transition-state theory on rev-vdW-DF2//r²SCAN+rVV10 predicts that the reaction SiHCl3(g) → SiCl3* + H* (dissociative adsorption) at two bonded surface atoms (bare Si and bare Si) on otherwise H-passivated Si(110) surface (1.25 nm² cell) (remark: r2SCAN+rVV10 missed its lab check on barriers) has a log₁₀ of the first-order rate constant for reaction from the adsorbed state, in s⁻¹, at 800 °C of 9.0 and a log₁₀ of the first-order rate constant for reaction from the adsorbed state, in s⁻¹, at 1000 °C of 9.4.

transition-state theory on HSE06-D3(BJ)//r²SCAN+rVV10 predicts that the reaction Hf-O-H* + LaCp3 → Hf-O-La(C5H5)2* + CpH (next cycle's ligand exchange; following O-H* + HfCl4 → O-HfCl3* + HCl and then O-HfCl3* + H2O → O-HfCl2(OH)* + HCl and then O-HfCl2(OH)* + H2O → O-HfCl(OH)2* + HCl and then O-HfCl(OH)2* + H2O → O-Hf(OH)3* + HCl; the grafted Hf is bonded to one O and one OH of the surface) on α-cristobalite SiO2(101) with 4.9 single silanols per nm² (1.63 nm² cell) (remark: r2SCAN+rVV10 missed its lab check on barriers; the products lie above the transition state) has a log₁₀ of the first-order rate constant for reaction from the adsorbed state, in s⁻¹, at 100 °C of 3.3, a log₁₀ of the first-order rate constant for reaction from the adsorbed state, in s⁻¹, at 200 °C of 5.2, a log₁₀ of the first-order rate constant for reaction from the adsorbed state, in s⁻¹, at 300 °C of 6.5 and a log₁₀ of the first-order rate constant for reaction from the adsorbed state, in s⁻¹, at 400 °C of 7.4.

transition-state theory on r²SCAN+rVV10 predicts that the reaction Si (second layer) + Ge (top layer) → Si (top layer) + Ge (second layer) (direct exchange between the top two layers; the two bonded atoms swap places directly, with no adatom or vacancy to help) on Cl-covered Ge(001)-2×1 (2.56 nm² cell) (remark: not checked against measurements) has a log10 of the rate coefficient for crossing the barrier, in s⁻¹, at 300 °C of -8.7, a log10 of the rate coefficient for crossing the barrier, in s⁻¹, at 400 °C of -5.4 and a log10 of the rate coefficient for crossing the barrier, in s⁻¹, at 500 °C of -3.0.